DFT results

compound  space group  functional  result
Ag5Au5Ga2  C2/m  r2SCAN meta-GGA  ρλ product along the least favorable axis 14.4 ×10⁻¹⁶ Ω m²
YPd3Ag2  No. 65  r2SCAN meta-GGA  ρλ product along the least favorable axis 22.4 ×10⁻¹⁶ Ω m²
LaPd2Au  No. 123  r2SCAN meta-GGA  ρλ product along the least favorable axis 25.7 ×10⁻¹⁶ Ω m²
Sc2Ni4GaSi3  No. 115  r2SCAN meta-GGA  ρλ product along the least favorable axis 17.0 ×10⁻¹⁶ Ω m²
La3IrAl3Ge2  P-62m  r2SCAN meta-GGA  ρλ product along the least favorable axis 50.7 ×10⁻¹⁶ Ω m²
VInSn4  P4/mcc  r2SCAN meta-GGA  ρλ product along the least favorable axis 30.2 ×10⁻¹⁶ Ω m²
Sc6Pd5Zn  No. 65  r2SCAN meta-GGA  ρλ product along the least favorable axis 11.3 ×10⁻¹⁶ Ω m²
Mg4Pd2CuAg  No. 166  r2SCAN meta-GGA  ρλ product along the least favorable axis 9.06 ×10⁻¹⁶ Ω m²
ScTi2InN  No. 123  r2SCAN meta-GGA  ρλ product along the least favorable axis 23.5 ×10⁻¹⁶ Ω m²
TaW3  No. 63  r2SCAN meta-GGA  ρλ product along the least favorable axis 13.3 ×10⁻¹⁶ Ω m²
Ca2Au3Ga4  No. 64  r2SCAN meta-GGA  ρλ product along the least favorable axis 24.0 ×10⁻¹⁶ Ω m²
Yb4Ni6Al23  No. 12  r2SCAN meta-GGA  ρλ product along the least favorable axis 64.5 ×10⁻¹⁶ Ω m²
Sr2LaAg6  P6/mmm  r2SCAN meta-GGA  ρλ product along the least favorable axis 24.8 ×10⁻¹⁶ Ω m²
Y2Co4AlGe3  No. 115  r2SCAN meta-GGA  ρλ product along the least favorable axis 29.3 ×10⁻¹⁶ Ω m²
Sc4CS  No. 12  r2SCAN meta-GGA  ρλ product along the least favorable axis 28.3 ×10⁻¹⁶ Ω m²
Ni4GeSi3  No. 11  r2SCAN meta-GGA  ρλ product along the least favorable axis 16.7 ×10⁻¹⁶ Ω m²
Eu2F5  No. 15  r2SCAN meta-GGA  ρλ product along the least favorable axis 235 ×10⁻¹⁶ Ω m²; transport spin polarization 100 %
Rb2CePaTe4  No. 10  r²SCAN+rVV10  ρλ product along the least favorable axis 328 ×10⁻¹⁶ Ω m²; transport spin polarization 100 %
Sr2Mg12Ag5  No. 166  r2SCAN meta-GGA  ρλ product along the least favorable axis 20.0 ×10⁻¹⁶ Ω m²
BaAuAl2Sn  No. 107  r2SCAN meta-GGA  ρλ product along the least favorable axis 45.1 ×10⁻¹⁶ Ω m²
Sc6GeS4  Cmcm  r2SCAN meta-GGA  ρλ product along the least favorable axis 43.5 ×10⁻¹⁶ Ω m²
Na2Au3Si2  No. 12  r2SCAN meta-GGA  ρλ product along the least favorable axis 45.5 ×10⁻¹⁶ Ω m²
ScCu2Si3  C2/m  r2SCAN meta-GGA  ρλ product along the least favorable axis 38.5 ×10⁻¹⁶ Ω m²
Y2NbCo2  No. 71  r2SCAN meta-GGA  ρλ product along the least favorable axis 39.2 ×10⁻¹⁶ Ω m²